Computed values

## O-vacancy defect in an a-In-Zn-O film composition of In:Zn = 1:1 (atomic), site-averaged
DD-PBE0 results
remark: a learned potential made the glass; not checked against measurements; leaves out sites that trap nothing, so probably too deep for the whole film; some of its traps are shallow in r2SCAN, and may ionise in a larger cell
transition level below conduction band (+2/0): 0.02 eV
transition level below conduction band (+2/0, after any downhill hop at each charge): -0.12 eV
transition level below conduction band (+2/0, with both charges kept at one site): 0.16 eV

## interstitial O in amorphous In-Ga-Zn oxide (In:Ga:Zn = 1:4:1), at a site where it rests at charge 0 as a peroxide ion, with O bonded to Ga at 1.85 Å, and O bonded to Ga at 1.87 Å, Ga at 2.26 Å
HISS results
remark: a learned potential made the glass; not checked against measurements, and a related check on crystals missed; a single hole may be bound too weakly; one site in one model; includes a lasting rearrangement of the glass; a lower form of another sort isn't counted
transition level below conduction band (0/-1): 1.22 eV
transition level below conduction band (-1/-2): 2.50 eV
transition level above valence band (0/-1): 2.53 eV
transition level above valence band (-1/-2): 1.25 eV

## single N-for-O substitution in an amorphous InGaZnO4 model obtained by cooling at 270 K ps⁻¹, nearest neighbors of the original O atom: Ga (1.84 Å), Zn (1.98 Å), Zn (2.15 Å), In (2.20 Å)
HISS results
remark: a learned potential made the glass; not checked against measurements, and a related check on crystals missed; one site in one model
transition level below conduction band (+1/-1): 1.65 eV
transition level above valence band (+1/-1): 1.77 eV

## (O2)_i in amorphous In–Ga–Zn–O (In:Ga:Zn = 1:3:6), averaged over sites lining the voids
HSE results
remark: a learned potential made the glass; not checked against measurements, and a related check on crystals missed
transition level below conduction band (0/-2): 0.73 eV
transition level below conduction band (0/-1): 0.76 eV
transition level below conduction band (-1/-2): 0.71 eV